DFT results

rhombohedral Ta$_{2}$CAl in R$\bar{3}$m, No. 166, (11$\bar{2}$0) facet, 4.6 Å thick; DFT (PBE); vacuum work function: 3.4 eV
Cu2O in Pn-3m; hybrid DFT (HSE06); calculated minimum direct energy gap: 1.934 eV; vs observed: band gap = 2.2 eV (direct)
rhombohedral In$_{2}$PSb in R$\bar{3}$m, No. 166, (11$\bar{2}$0) facet, 5.9 Å thick; DFT (PBEsol); vacuum work function: 4.2 eV
Sb4Se3Te3 in P-1, Si substituting for Sb (site 2 of 2), 1 in 12; PET-OMAD-S (machine-learned potential) (remark: doubtful: it includes the strain energy of another functional's geometry); ΔE$_{sub}$: 0.5 eV
tetragonal PbSi$_{4}$Ge$_{5}$ in I$\bar{4}$m2, No. 119, (100) facet, 4.1 Å thick; PET-OMat-S (machine-learned potential); surface energy per unit area: 0.7 J m-2
Al$_{3}$P$_{2}$As, slab cut parallel to the (100) plane, ≈8-Å-thick layer, film plane {110} in the underlying cubic frame; DFT (PBE); CBM depth below vacuum: 4.2 eV
tetragonal Ga$_{4}$SbAs$_{2}$P in P$\bar{4}$2m, No. 111; GFN1-xTB (tight binding); incompressibility: 59 GPa
rock salt barium monoselenide in Fm$\bar{3}$m, No. 225, (110) facet, 18.9 Å thick; PBE+D3; CBM depth below vacuum: 2.3 eV; vs observed: BaSe (cubic, Fm-3m): electron affinity = 0.95 eV (298 K)
rhombohedral MgB$_{2}$TiO$_{6}$ in R$\bar{3}$, No. 148, silver-for-magnesium substitution, 1 of 4 replaced; PET-OMat-S (machine-learned potential); ΔE$_{sub}$: 6.4 eV
GaVC2 in P63mc, (11-20) surface, 8.2 Å film; PET-MAD-S 1.6 (machine-learned potential); surface energy per unit area: 1.9 J m-2
Cd4Se3Te in Cm; DFT (PBE); cell length a: 16.49 Å; lattice parameter b: 4.467 Å; c: 7.713 Å; conventional-cell β: 117.9 degrees
monoclinic NbW$_{2}$S$_{6}$ (niobium tungsten sulfide) in Cm, No. 8; DFT-LDA; N(E) within ~0.2 eV of E$_{F}$: 0.342 states/eV per atom
hexagonal-diamond Ge in P63/mmc, (11-20) surface, 6.0 Å film, hydrogen-capped; PW91; CBM depth below vacuum: 3.0 eV
rhombohedral Li$_{2}$ZrTeO$_{6}$ in R3, No. 146, cadmium-for-lithium substitution (site 2 of 2), 1 of 8 replaced; DFT (PBE); cell length a: 5.314 Å; c: 14.07 Å; doped-site bond distance d$_{avg}$, averaged over the 3 nearest neighbours: 2.173 Å; change in average atomic volume: 3.864 %
silicon dioxide, slab cut parallel to the (0001) plane, ≈9-Å-thick layer; PBE0@PBE; VBM depth below vacuum: 10.2 eV
monoclinic Sc$_{4}$AlN$_{5}$ (scandium aluminum nitride) in C2/m, No. 12; SevenNet-0+D3(BJ) (machine-learned potential); G$_{H}$: 118.0 GPa; isotropic Young's modulus in the Voigt–Reuss–Hill (VRH) scheme: 302.4 GPa; Poisson's ratio (Voigt–Reuss–Hill average): 0.281; v$_{L}$ (polycrystal): 9.457 km s⁻¹; polycrystalline transverse sound velocity: 5.220 km s⁻¹; Θ$_{D}$ (elastic): 788.0 K
RuCo in P2/m, (001) surface, 12.7 Å film; DFT (PBE); surface energy per unit area: 2.3 J m-2
tetragonal WMoC (tungsten molybdenum carbide) in I$\bar{4}$m2, No. 119; DFT (PBE); ΔE$_{f}$: -0.1 eV atom⁻¹
Mo$_{3}$Se$_{5}$S, nanosheet; WC (remark: doubtful); CBM depth below vacuum: 4.1 eV
CoPtSi2 in Pmn21, neutral H interstitial, 32-atom cell; DFT (r2SCAN); N(E) within ~0.4 eV of E$_{F}$: 0.203 states/eV per atom
tetragonal zirconium oxide, (100) facet, 10.8 Å thick; DFT (PBE); CBM depth below vacuum: 2.6 eV; vs observed: ZrO2 (phase not stated): electron affinity = 2.4 eV
monoclinic NbSbO$_{5}$ in Cc, No. 9, neutral oxygen vacancy (next to 2 Sb), 28-atom cell, μ$_{i}$ = μ$_{i}$(pure element); SevenNet-l3i5 (machine-learned potential); formation energy: 2.1 eV
1T-PtSe2 in P-3m1, sheet, 2 layers; DFT (PBE); CBM depth below vacuum: 4.6 eV
trigonal La$_{2}$YLuO$_{6}$ (lanthanum yttrium lutetium oxide) in P3m1, No. 156; HSE06@PBE; calculated minimum direct energy gap: 6.168 eV
hexagonal WSTe in P$\bar{6}$m2, No. 187, neutral sulfur vacancy, 24 atoms/cell; DFT (PBE); total spin moment m$_{s}$ of the cell: 0.000 μ_B; largest on-site spin moment: 0.000 μ_B
Na3Ag2F5 in Immm; vdW-DF; cell volume per atom: 15 Å³/atom
hexagonal FeNbSe$_{4}$ (iron niobium selenide) in P$\bar{6}$m2, No. 187; DFT-LDA; N(E) within ~0.4 eV of E$_{F}$: 0.675 states/eV per atom; near-E$_{F}$ spin polarization: -10.54 %; largest on-site spin moment: 1.735 μ_B
rhombohedral RhPt intermetallic in R$\bar{3}$m, No. 166, (11$\bar{2}$0) facet, 9.7 Å thick; BLYP (remark: doubtful: it includes the strain energy of another functional's geometry); surface energy per unit area: 1.5 J m-2
trigonal SnSi$_{5}$C$_{6}$ in P31m, No. 157, nitrogen-for-carbon substitution (site 2 of 3), 1 of 18 replaced; DFT (r2SCAN); calculated width of the largest electronic gap close to E$_{F}$: 2.897 eV; calculated gap between the highest occupied and lowest unoccupied levels: 0.000 eV
hexagonal Gd2O3 in P-3m1, (0001) surface, 5.8 Å film; DFT (r2SCAN); largest on-site spin moment: 6.835 μ_B
cubic MoNiSi (molybdenum nickel silicide) in F$\bar{4}$3m, No. 216, gallium-for-silicon substitution, 25% Ga doping; DFT (PBEsol); N(E) within ~0.4 eV of E$_{F}$: 1.088 states/eV per atom; near-E$_{F}$ spin polarization: 21.65 %; total spin moment m$_{s}$ of the cell: 5.115 μ_B; largest on-site spin moment: 0.948 μ_B
ThCr2Si2-type BaPd$_{2}$As$_{2}$ in I4/mmm, No. 139, (100) facet, 6.7 Å thick; DFT (PBE) (remark: doubtful: it includes the strain energy of another functional's geometry); surface energy per unit area: 0.7 J m-2